Relaxed structures from a DFT study of an Al vacancy near the interface of SiO2 on the polar faces of Al0.25Ga0.75N

They can include metastable forms and reference structures, such as a clean host or a free molecule. Learned potentials proposed many of the starting structures, and made any amorphous part.

A periodic cell (Al39Ga118H12N150O146Si66, charge +1), relaxed in HSE06:
531
Lattice="11.0371 11.4701 0 -11.9201 11.4701 0 0.8757 -0.6175 24.9292" pbc="T T T"
N -2.984 7.175 0.501
N -9.171 8.842 0.462
N 2.31 8.834 0.463
N -3.419 18.654 0.487
N -6.848 11.062 0.61
N 4.624 11.06 0.591
N -2.071 4.158 0.697
N 3.303 5.715 0.732
N 0.168 6.445 0.716
N -6.057 7.933 0.7
N 5.429 7.928 0.696
N -2.516 15.629 0.697
N 2.855 17.186 0.722
N -0.276 17.917 0.713
N -5.675 16.363 0.761
N 5.798 16.362 0.753
N -1.101 1.137 0.947
N 1.04 3.395 0.868
N -0.723 9.557 0.86
N -3.689 10.318 0.87
N 7.784 10.323 0.854
N -10.033 11.887 0.894
N 1.438 11.88 0.881
N -1.55 12.6 0.947
N -4.694 13.375 0.894
N 6.786 13.375 0.874
N 0.59 14.858 0.86
N -1.162 21.03 0.857
N -7.783 14.166 0.973
N 3.688 14.16 0.954
Ga -1.18 7.707 1.245
Ga -7.382 9.3 1.228
Ga 4.1 9.296 1.221
Ga -1.625 19.18 1.237
Ga -0.319 4.701 1.349
Ga -3.449 5.404 1.255
Ga 1.927 7.029 1.277
Ga -4.256 8.508 1.316
Ga 7.221 8.511 1.307
Al -10.423 10.065 1.284
Al 1.055 10.058 1.282
Ga 6.35 11.554 1.345
Ga -8.168 12.319 1.327
Ga 3.302 12.312 1.312
Ga -0.763 16.168 1.342
Ga -3.888 16.883 1.253
Ga 1.483 18.503 1.268
Ga -2.464 2.395 1.412
Ga 2.793 3.974 1.44
Al 5.023 6.172 1.389
Al 9.489 10.854 1.435
Ga -5.121 11.553 1.365
Ga -2.905 13.863 1.419
Ga 2.345 15.44 1.423
Al 4.578 17.641 1.378
Al 0.597 1.658 1.474
Al -1.985 10.85 1.455
Al 0.152 13.118 1.469
Ga -6.01 14.643 1.519
Ga 5.463 14.637 1.495
N -3.441 5.448 3.247
N -1.196 7.715 3.227
N -7.37 9.223 3.228
N 4.108 9.217 3.228
N 1.104 9.971 3.204
N -1.651 19.18 3.22
N 0.662 21.447 3.206
N 0.63 1.644 3.337
N -0.304 4.691 3.296
N 5.002 6.21 3.294
N 1.974 7.001 3.265
N -4.315 8.478 3.266
N 7.156 8.474 3.26
N -2.026 10.785 3.329
N 9.444 10.786 3.31
N -5.143 11.553 3.318
N 6.333 11.551 3.293
N -8.189 12.324 3.303
N 3.281 12.318 3.284
N 0.187 13.103 3.334
N -0.753 16.154 3.29
N -3.89 16.915 3.25
N 4.564 17.684 3.278
N 1.529 18.477 3.257
N 2.808 3.991 3.376
N -2.945 13.87 3.365
N 8.533 13.875 3.357
N -6.015 14.672 3.433
N 5.463 14.672 3.406
N 2.363 15.463 3.358
Ga -2.081 4.212 3.922
Al 3.256 5.739 3.924
Ga 0.172 6.477 3.892
Ga -2.957 7.218 3.895
Al -6.053 7.981 3.86
Al 5.421 7.977 3.872
Al 2.382 8.745 3.882
Ga -0.684 9.492 3.878
Ga -3.813 10.267 3.917
Ga 7.657 10.264 3.899
Ga -6.904 11.015 3.92
Ga 4.573 11.018 3.904
Ga -9.967 11.792 3.872
Ga 1.511 11.78 3.878
Ga -1.593 12.587 3.936
Ga 9.883 12.585 3.918
Ga 6.761 13.336 3.947
Ga 3.677 14.117 3.936
Ga 0.588 14.898 3.942
Ga -2.532 15.679 3.925
Al -5.604 16.441 3.934
Al 5.878 16.439 3.91
Al 2.82 17.212 3.901
Ga -0.277 17.943 3.871
Ga -3.413 18.685 3.896
Al 1.944 20.22 3.877
Ga -1.139 20.961 3.852
Ga 1.032 3.439 3.957
Ga -4.712 13.34 3.973
Ga -7.803 14.123 3.966
N 3.217 5.73 5.833
N -6.06 8.013 5.772
N 5.405 8 5.797
N 2.399 8.713 5.806
N -0.686 9.499 5.836
N -9.982 11.798 5.821
N 1.498 11.777 5.828
N -5.606 16.429 5.839
N 5.883 16.432 5.806
N 2.79 17.214 5.805
N 1.964 20.193 5.805
N -1.148 20.961 5.804
N 0.992 3.441 5.891
N -2.031 4.215 5.873
N 0.197 6.443 5.874
N -2.942 7.243 5.852
N -3.85 10.299 5.879
N 7.619 10.284 5.859
N -6.883 10.997 5.889
N 4.599 11.005 5.861
N -1.601 12.57 5.877
N 9.876 12.564 5.856
N -4.736 13.303 5.91
N 6.737 13.295 5.876
N -7.819 14.111 5.916
N 3.667 14.108 5.874
N 0.549 14.897 5.875
N -2.489 15.681 5.876
N -0.259 17.905 5.851
N -3.412 18.703 5.859
Ga 0.617 1.617 6.446
Al -7.334 9.238 6.434
Al 4.125 9.261 6.412
Ga -2.037 10.761 6.448
Ga 9.422 10.758 6.422
Ga -2.944 13.861 6.441
Ga 8.523 13.858 6.399
Ga 2.338 15.413 6.439
Al -0.743 16.146 6.445
Al 1.486 18.436 6.408
Ga -1.626 19.192 6.441
Ga 0.615 21.485 6.425
Ga 2.766 3.945 6.502
Al -0.29 4.696 6.473
Ga -3.404 5.462 6.491
Ga 4.978 6.211 6.513
Al 1.937 6.97 6.459
Ga -1.159 7.73 6.48
Ga -4.302 8.494 6.477
Ga 7.162 8.498 6.492
Ga 1.082 10.001 6.484
Al -5.155 11.548 6.468
Al 6.325 11.541 6.46
Ga -8.226 12.295 6.481
Ga 3.255 12.298 6.476
Ga 0.19 13.069 6.462
Ga -6.033 14.642 6.504
Ga 5.449 14.641 6.469
Ga -3.853 16.921 6.525
Ga 4.568 17.704 6.481
N 4.157 9.261 8.292
N 6.353 11.55 8.343
N 8.508 13.845 8.305
N -0.75 16.108 8.334
N 1.487 18.41 8.316
N 0.644 1.566 8.391
N -0.295 4.669 8.37
N -3.455 5.449 8.449
N 1.957 6.943 8.375
N -1.176 7.756 8.435
N -4.344 8.461 8.445
N -7.295 9.205 8.35
N -2.026 10.74 8.396
N 9.433 10.733 8.367
N -5.163 11.564 8.364
N 3.219 12.345 8.416
N 0.226 13.011 8.409
N -2.952 13.849 8.36
N 5.418 14.68 8.425
N 2.361 15.374 8.374
N -1.667 19.205 8.395
N 0.626 21.535 8.39
N 2.774 3.876 8.454
N 4.994 6.189 8.533
N 7.091 8.461 8.505
N 1.122 10.031 8.481
N -8.26 12.319 8.451
N -6.071 14.673 8.47
N -3.91 16.901 8.494
N 4.617 17.697 8.478
Ga -2.093 4.139 8.927
Ga -1.602 12.572 8.904
Ga 9.845 12.576 8.853
Al 3.666 14.125 8.927
Ga -0.327 17.905 8.898
Ga 1.945 20.21 8.888
Ga 0.169 6.47 9.01
Al 5.315 7.995 8.978
Ga 2.456 8.722 8.998
Ga -3.835 10.262 8.956
Ga 7.651 10.271 9.014
Ga -6.907 11.006 8.999
Ga 4.585 11.05 9.039
Al -9.998 11.809 9.008
Ga 6.756 13.346 9.001
Ga -4.709 13.357 9.016
Al -7.818 14.112 8.965
Ga 0.595 14.833 9.011
Ga -2.519 15.618 9.02
Ga 2.841 17.125 9.008
Ga -1.135 20.969 9.014
Ga 0.987 3.36 9.08
Ga -2.951 7.241 9.072
Al -6.052 7.981 9.13
Ga -0.649 9.518 9.094
Al 1.534 11.792 9.079
Al 5.871 16.4 9.099
Ga -3.433 18.696 9.1
Ga 3.191 5.621 9.184
Al -5.63 16.403 9.152
N 9.829 12.642 10.729
N -2.144 4.051 10.836
N 4.356 7.759 10.803
N -1.615 12.586 10.807
N -7.834 14.095 10.814
N 3.628 14.197 10.762
N -0.26 17.921 10.824
N 1.931 20.127 10.828
N 0.179 6.488 10.914
N 3.148 8.019 10.851
N -3.825 10.266 10.881
N 4.627 11.114 10.913
N 6.816 13.365 10.936
N -2.503 15.556 10.943
N -2.942 7.239 11.04
N 7.797 10.314 10.968
N -6.938 10.97 11.005
N -9.999 11.823 10.978
N 1.541 11.863 11.015
N -4.637 13.35 10.962
N 0.538 14.769 10.966
N 2.783 17.165 10.995
N -1.055 20.997 11.007
N 0.856 3.265 11.075
N -6.13 8.051 11.123
N -0.637 9.595 11.079
N -5.633 16.388 11.127
N 5.891 16.394 11.088
Al 1.463 18.388 11.122
N -3.353 18.682 11.062
N 3.076 5.429 11.217
Ga -2.076 10.812 11.302
Ga 9.604 10.909 11.391
Ga -8.177 12.351 11.364
Ga 3.399 12.4 11.399
Al 0.445 1.466 11.543
Ga -0.447 4.684 11.468
Ga -3.291 5.412 11.479
Ga -5.131 11.57 11.547
Al 0.098 13.013 11.481
Al -2.875 13.798 11.542
Al 8.538 13.795 11.495
Ga 5.38 14.517 11.534
Ga -0.723 16.119 11.5
Al -7.529 9.286 11.636
Ga -10.288 10.002 11.56
Ga 6.318 11.569 11.557
Ga -6.079 14.497 11.584
Ga 2.316 15.33 11.64
Ga -4.274 8.529 11.677
Ga -3.774 16.842 11.699
Ga -1.473 19.157 11.7
Ga 2.669 3.637 11.767
Ga -1.139 7.743 11.755
Ga 4.539 17.666 11.781
Ga 4.815 5.981 11.908
Al 1.747 6.557 11.923
Ga 7.771 8.68 11.902
Ga 0.801 10.451 12.141
O -1.446 5.372 12.933
O -0.157 0.455 12.956
O -0.196 12.032 13.029
O 4.69 13.525 13.01
O -8.808 9.739 13.072
O -6.608 13.528 13.088
H 2.634 3.184 13.244
O -2.417 13.477 13.19
O 8.859 13.551 13.186
H 2.297 15.269 13.166
O -0.475 16.62 13.218
H -1.389 19.341 13.227
H -1.029 8.046 13.254
O 1.824 9.496 13.288
O -4.895 11.355 13.296
O 6.538 11.432 13.319
O -3.948 8.858 13.44
O -3.148 16.789 13.382
O 1.005 6.097 13.461
O 7.597 8.973 13.628
O 4.585 17.521 13.608
O 5.06 6.126 13.692
O -2.394 10.946 13.987
Si -1.559 12.367 13.966
Si 9.714 12.474 14.021
Si -3.962 10.329 14.09
Si -0.416 5.699 14.163
Si -1.753 16.706 14.178
Si 7.368 10.465 14.263
O 8.857 11.154 14.453
O 3.387 7.824 14.647
O -7.965 7.864 14.628
Si 4.842 13.857 14.589
O 6.079 14.954 14.631
Si 2.708 9.294 14.65
Si -8.431 9.395 14.672
O 3.882 10.415 14.732
Si -6.413 13.818 14.667
O -5.256 14.965 14.762
O -7.188 10.372 14.891
O -0.39 4.331 15.01
Si 4.214 6.479 15.033
Si 3.79 17.916 14.953
O 3.416 14.417 15.098
O -1.066 6.787 15.172
O -7.836 14.312 15.22
O -1.705 15.42 15.152
O -1.659 17.996 15.18
O -0.577 1.677 15.27
O 3.13 5.285 15.303
O 2.57 16.877 15.254
O -1.034 12.908 15.387
O -3.477 5.67 15.546
O 5.15 12.594 15.538
O -4.626 10.327 15.572
O 6.454 10.311 15.592
O -5.993 12.584 15.612
O 0.809 14.801 15.606
O 1.585 3.027 15.825
O -9.55 9.564 15.813
Si 4.991 10.999 15.774
Si 2.318 15.365 15.788
Si -0.018 3.057 15.908
Si 3.005 3.787 15.916
Si -4.157 4.189 15.854
Si -6.073 11.001 15.879
Si -0.732 14.423 15.938
O -4.003 17.104 15.912
O 1.821 9.406 15.981
Si -2.353 6.735 16.144
Si -4.631 15.607 16.105
O -6.314 6.604 16.304
Si -2.81 18.163 16.287
O -3.038 3.175 16.416
O 5.127 6.669 16.399
O -2.778 8.29 16.446
O 8.753 8.275 16.433
O -0.921 21.177 16.595
O -0.578 9.737 16.745
O -3.662 14.516 16.79
O 5.75 15.813 17.005
O -5.867 15.821 17.131
Si 9.539 9.435 17.25
Si 0.581 20.92 17.165
Si 0.916 9.395 17.295
O 4.486 10.68 17.275
O -0.673 3.149 17.402
Si -2.041 9.424 17.363
O -6.588 10.668 17.366
O 8.614 10.748 17.417
O 2.575 15.345 17.361
O 3.263 3.889 17.478
O -1.162 14.494 17.509
Si -5.754 5.771 17.606
O -1.914 6.174 17.596
O -2.925 10.759 17.634
Si 5.711 5.828 17.699
Si -2.246 3.015 17.833
O -2.296 17.713 17.752
O 0.694 19.475 17.927
O 0.98 7.95 18.056
Si -2.695 14.449 18.089
O -10.022 10.609 18.232
O 1.423 10.554 18.325
O -4.424 6.31 18.4
O 7.073 6.312 18.484
O 8.462 13.081 18.535
Si 8.003 11.546 18.705
Si 2.761 16.128 18.738
O 4.103 17.045 18.68
Si 3.286 4.7 18.845
O 4.566 5.701 18.832
Si -2.922 5.77 18.8
Si 4.844 11.077 18.804
O 6.418 11.409 18.834
O -2.016 20.47 18.769
O -2.776 4.153 18.87
O -1.688 8.91 18.861
Si -6.529 11.131 18.916
O -2.9 13.076 18.894
Si -3.341 17.284 18.916
O 1.958 5.605 19.008
Si -3.427 11.558 18.976
O 1.498 17.109 18.988
O -7.418 12.474 19.119
O -3.136 15.676 19.066
O -5.006 11.551 19.172
O 4.055 12.452 19.15
Si 1.02 18.623 19.293
Si 1.429 7.089 19.365
O 4.452 9.821 19.778
O -7.006 9.861 19.822
Si 1.227 11.122 19.837
Si -10.236 11.164 19.757
O 2.935 14.941 19.804
O 3.431 3.512 19.915
O 2.116 1.238 19.976
O 1.64 12.677 20.014
O 2.263 19.361 20.004
O 2.652 7.879 20.051
Si 9.924 9.938 20.095
O 8.622 10.885 20.058
O 11.176 10.953 20.147
Si -8.325 13.39 20.117
Si 3.119 13.37 20.11
O -2.452 6.418 20.193
Si -1.557 9.826 20.202
O -0.302 10.835 20.242
O -2.836 10.794 20.279
O -2.912 18.007 20.282
O -0.261 18.489 20.301
O 0.18 6.854 20.387
Si -8.178 9.201 20.733
Si 3.305 9.182 20.743
O -9.354 10.31 20.808
O 2.165 10.32 20.878
Si -1.263 7.089 21.062
Si -1.677 18.701 21.058
O -1.463 8.677 21.313
O -1.927 20.294 21.254
O -7.584 13.362 21.546
O 3.865 13.402 21.54
O -6.095 11.241 22.116
O 5.372 11.255 22.083
O -7.823 8.74 22.258
O 3.677 8.721 22.267
O -1.409 6.442 22.566
Si -6.663 12.639 22.627
Si 4.792 12.647 22.602
O -1.771 18.025 22.564
O 5.381 4.227 23.229
O 1.609 7.3 23.244
O -5.319 8.644 23.18
O 6.162 8.648 23.181
O 4.933 15.714 23.218
O 1.162 18.784 23.245
O 0.006 4.295 23.302
O -0.445 15.779 23.297
O -1.255 1.927 23.393
O -2.693 4.102 23.403
O 2.779 4.694 23.362
O -4.084 6.262 23.413
O -5.484 13.43 23.412
O -1.699 13.401 23.396
O 5.969 13.435 23.395
O -3.126 15.592 23.395
O 2.325 16.173 23.351
O -4.499 17.744 23.397
O 1.567 0.884 23.533
Ga -5.446 10.38 23.549
Ga 6.024 10.389 23.519
O 1.11 12.338 23.523
O 4.686 6.627 23.557
O -2.738 8.332 23.593
Si 2.731 8.382 23.563
O 8.734 8.352 23.572
O -1.135 10.346 23.644
O -3.703 10.911 23.613
O 7.769 10.922 23.586
O 4.224 18.111 23.558
Si 2.284 19.865 23.563
Ga 1.22 5.569 23.689
Si -2.529 6.745 23.692
O 2 9.846 23.713
O -9.476 9.863 23.716
O 10.346 10.359 23.657
O 3.691 12.095 23.739
Ga -4.887 15.204 23.739
Ga 6.579 15.202 23.731
Ga 0.768 17.052 23.684
Si -2.943 18.241 23.671
Si -1.259 3.47 23.809
Si 6.165 7.243 23.846
O -7.773 12.105 23.764
Si -1.701 14.944 23.808
Si 3.771 16.564 23.849
Ga -0.181 0.601 23.894
Si 4.224 5.087 23.858
Si -5.33 7.244 23.854
Ga -0.637 12.062 23.893
Si -2.603 9.854 24.031
Si 8.87 9.87 24.017
Si -9.191 11.415 24.066
Si 2.276 11.401 24.052
H 1.945 2.755 24.774
H 0.096 9.042 24.77
H -3.861 12.729 24.8
H 7.63 12.728 24.78
H 1.491 14.215 24.765
H -0.338 20.512 24.767
H -6.803 13.587 24.891
H 4.668 13.578 24.871
